Computed values

bare Mo(110), reaction Mo-[C5H13O2Si]* + MoO2Cl2 → Mo-MoOCl2(O[C5H13O2Si])* at a full inhibitor layer of trimethoxy(propyl)silane (bound by Si(nPr)(OMe)3 → SiC5H13O2* + CH2O* + ½ H2; 2.0 per nm²), 1.54 nm² cell; r²SCAN+rVV10 (remark: not checked against measurements); reaction energy (from the separated reactants to the adsorbed products): -2.43 eV
bare Si(001)-2×1 surface, reaction Ge (adatom) + Si (top layer) → Ge (top layer) + Si (adatom) (an adatom's exchange into the top layer), in-plane supercell area 2.36 nm²; RPBE//r²SCAN+rVV10 (remark: not checked against measurements; a bare dimer is flat rather than buckled in some state); reaction energy: 0.63 eV; reaction energy (to the product, at the best site found): 0.35 eV
reaction Rh(Me-amd)(CO)* → Rh(Me-amd)* + CO* on Rh(111), Me-amd: N,N'-dimethylacetamidinate; RPBE//rev-vdW-DF2 (remark: this method puts whole depositions too far uphill); reaction energy (each species adsorbed separately): 0.67 eV
bond scission in Ti(CH3)Cl* giving TiCl* and CH3* on C49-TiSi2(021) terminated by Si atoms (lattice constants a < c < b); RPBE//rev-vdW-DF2 (remark: this method puts whole depositions too far uphill); reaction energy (each species adsorbed separately): -0.78 eV
reaction CH* → C* + H* on Al/Sc-terminated Al3Sc(111) precovered with 13.8 Al per nm², slab cell with a surface area of 1.16 nm²; optB88-vdW//rev-vdW-DF2 (remark: not checked against measurements); reaction energy (each species adsorbed separately): 0.68 eV
the reaction CH2C(C)CH2* + O* → CH2C(C)CH* + OH* on Ru(0001); rev-vdW-DF2 (remark: not checked against measurements); reaction energy (each species adsorbed separately): 0.83 eV
otherwise H-covered Si(001)-2×1, reaction Br* + H* → HBr(g) (recombinative desorption) at neighbouring atoms of two dimers in one row (Si-Br and Si-H), 2.36 nm² cell; r²SCAN+rVV10 (remark: not checked against measurements); reaction energy (to the separated products): 3.23 eV; reaction energy (to the adsorbed products, before desorption): 2.91 eV; desorption energy of the gaseous product: 0.33 eV
hydroxylated m-ZrO2(-111) with 4.5 × 10¹⁴ bridging OH/cm², reaction O-H* + HfCl4 → O-HfCl3* + HCl at a full inhibitor layer of (dimethylamino)trimethylsilane (bound by SiMe3(NMe2) + H* → SiC3H9* + C2H7N; 3.0 per nm²), in-plane cell area 1.33 nm²; HSE06-D3(BJ)//r²SCAN+rVV10 (remark: not checked against measurements; the separated products may be too high); reaction energy (from the separated reactants to the separated products): 1.76 eV
amorphous SiO2 surface with an OH density of 4.1 nm⁻², reaction SiMe3(NHSiMe3) → hmds* + H* (by N-H scission, opening one of the surface's Si-O bonds; SiMe3(NHSiMe3) = hexamethyldisilazane), in-plane cell area 1.45 nm²; optB88-vdW//r²SCAN+rVV10 (remark: not checked against measurements; one patch of a glass that a learned potential made; the slab has a lower form); reaction energy (from the separated reactants to the adsorbed products): -0.83 eV
the reaction N2H4* → 2 NH2* on Mo/N-terminated β-Mo2N(001); rev-vdW-DF2 (remark: not checked against measurements); reaction energy (each species adsorbed separately): -2.21 eV
pristine tetragonal SrTiO3(001) with SrO termination, etch step *OH + *OH → *O + H2O(g) (H2O forming from OH and a neighbouring OH; once the site has reacted with 2 HF), 1.21 nm² slab cell; ωB97M-V//r²SCAN+rVV10 (remark: not checked against measurements; other bonds change too; the initial surface may have a lower form); reaction energy (to the separated products, at the best site found): 1.80 eV
SiClI3* → SiI3* + Cl* on the Si-terminated CoSi2(111) surface; RPBE//rev-vdW-DF2 (remark: not checked against measurements); reaction energy (each species adsorbed separately): -0.62 eV
reaction Ti(N(CH3)2)3(Cp)* → Ti(CH3NCH2)(N(CH3)2)2(Cp)* + H* on Al-terminated γ-TiAl(110); rev-vdW-DF2 (remark: this method puts whole depositions too far uphill); reaction energy (each species adsorbed separately): -0.20 eV
H-terminated Ge(100)-(2×1), one H per surface dimer atom, reaction Ge-H* + SiH4 → Ge-SiH3* + H2, in-plane cell area 1.28 nm²; r²SCAN+rVV10 (remark: not checked against measurements; other bonds change too); reaction energy (from the separated reactants to the adsorbed products): -0.32 eV; reaction energy (from the separated reactants to the separated products): -0.30 eV; desorption energy of the gaseous product: 0.02 eV
CH3C(CH2)N* + O* → CH3C(CH)N* + OH* on W(110); optB88-vdW//rev-vdW-DF2 (remark: not checked against measurements); reaction energy (each species adsorbed separately): 0.73 eV
amorphous Al2O3 surface with an OH density of 7.2 nm⁻², reaction Hf(NEtMe)4 → HfC12H32N4(H)* (in which the surface's O-H bond parts, with what it took from the surface in brackets; Hf(NEtMe)4 = tetrakis(ethylmethylamido)hafnium), in-plane cell area 2.22 nm²; rev-vdW-DF2//r²SCAN+rVV10 (remark: not checked against measurements; one patch of a glass that a learned potential made; the slab has a lower form); reaction energy (from the separated reactants to the adsorbed products): -2.17 eV
CH2NH2* → CHNH2* + H* on the Si-terminated Mo3Si(110) surface; r²SCAN+rVV10//rev-vdW-DF2 (remark: not checked against measurements); reaction energy (each species adsorbed separately): 0.52 eV
SiH4* → SiH3* + H* on Cl-precovered Co/Si-terminated CoSi(100) (8.5 Cl/nm²), slab cell with a surface area of 1.17 nm²; RPBE//rev-vdW-DF2 (remark: not checked against measurements; the surface itself rearranges); reaction energy (each species adsorbed separately): 0.97 eV
reaction Ta(N(CH3)2)5* + H* → Ta(N(CH3)2)4* + HN(CH3)2* on Al-terminated Al3Ta(110); RPBE//rev-vdW-DF2 (remark: this method puts whole depositions too far uphill); reaction energy (each species adsorbed separately): -0.79 eV
reaction CH3CH(CH3)NC(CH3)(O)NCH(CH3)CH3* → iPr-amd* + O* on Co(0001), iPr-amd: N,N'-diisopropylacetamidinate; r²SCAN+rVV10//rev-vdW-DF2 (remark: not checked against measurements); reaction energy (each species adsorbed separately): -0.97 eV
hydroxylated wurtzite ZnO(0001) with 5.6 bridging OH/nm², reaction OH* + aniline → NHPh* + H2O (surface group's replacement), in-plane supercell area 1.08 nm²; rev-vdW-DF2//r²SCAN+rVV10 (remark: not checked against measurements; the polar slab has an unscreened field); reaction energy (from the separated reactants to the separated products, at the best site found): -0.06 eV
reaction cyclo[CCHCCHCH]* → CHCCHCHC* on N-terminated ε-TaN(10-11); rev-vdW-DF2 (remark: not checked against measurements); reaction energy (each species adsorbed separately): -0.22 eV
dissociation step *CCCCC → *CCC + *C2 on the Al-terminated (001) facet of theta-phase CuAl2; r²SCAN+rVV10//rev-vdW-DF2 (remark: not checked against measurements; the surface itself rearranges); reaction energy (each species adsorbed separately): 0.62 eV
dissociation of adsorbed TiCl3 into adsorbed TiCl2 and Cl on the N/Ti-terminated TiN(100) surface; optB88-vdW//rev-vdW-DF2 (remark: this method puts whole depositions too far uphill); reaction energy (each species adsorbed separately): 0.49 eV